Computed values

At the vdW-DF3-opt2 level, TiPdPtTe3Se3 (space group R3) (remark: doubtful: it relaxed to a cell whose proportions differ from the given one's by over 8%) shows an energy of mixing from Ti2PdTe3Se3 and PdPt2Te3Se3 in the R3 structure of 57.59 meV/atom.